Calculated properties

Q: What does r2SCAN+rVV10 shifted to the HSE06 gap give for cesium hydrogen sulfide (I4/m)?
A: The index of refraction at 589 nm for light polarized perpendicular to the c-axis is 1.90 and the RI at 589 nm (along c) is 1.85.